* Cd2 O1 Se1 [Cm]: DFT-r2SCAN mean Se–neighbor distance (4 nearest neighbors) 2.676 Å, mean O–neighbor distance (4 nearest neighbors) 2.279 Å
* La1 Mg4 Zn3 [P4/mmm]: r²SCAN+SOC E<sub>form</sub> -0.15 eV atom⁻¹
* C1 Ti1 W1 [P31m]: DFT-HSE06 E<sub>form</sub> -0.55 eV atom⁻¹
* C1 Ge1 O6 Sn1 [P312]: DFT-r2SCAN lowest optical phonon frequency at Γ (imaginary shown as negative) -506.1 1/cm
* CdAlBiSe [R3m]: DFT-PBEsol (remark: without LO-TO splitting) highest Γ-point phonon frequency 331 1/cm
* Ag2 Ga1 S4 Sr1 [I-42m]: vdW-DF3-opt2 E<sub>form</sub> -0.92 eV atom⁻¹
* Br2 I1 Li1 [R-3m]: DFT-r2SCAN mass density 3.868 g/cc, mean nearest-neighbor separation 2.742 Å, unit cell dimension a 4.224 Å, cell length c 24.48 Å, average Li-site bond length (6 nearest neighbors) 2.789 Å
* Al1 As5 Ga1 In2 Sb1 [Cm]: r²SCAN-L (remark: doubtful) effective mass of electrons 0.56 m_0
* Al1 Co2 Fe1 [P4/mmm]: DFT-r2SCAN lowest optical phonon frequency at Γ (imaginary shown as negative) 185.1 1/cm
* B2 NiMn [Pm-3m], uniaxially strained by +4.5% along [111]: HISS (remark: without LO-TO splitting) highest Γ-point phonon frequency 262 1/cm
* Ge2 Pd1 Y1 Zn1 [I-4m2]: DFT-PBEsol elastic stiffness coefficient c<sub>33</sub> 190.6 GPa, elastic stiffness coefficient c<sub>44</sub> 57.77 GPa, Poisson's ratio ν<sub>H</sub> in the Hill approximation 0.305, aggregate compressional wave velocity V<sub>P</sub> 4.807 km/s, transverse wave speed c<sub>T</sub> in a polycrystalline solid 2.546 km/s, Debye temperature derived from elastic moduli 325.9 K
* B1 CsF, (001)-plane biaxial strain: +1.5%: vdW-DF2 m<sub>h</sub>* (harmonic average over directions) 2.056 m_0, energy relative to the unstrained structure 2.679 meV/atom, mean biaxial stress (tension positive) 0.893 GPa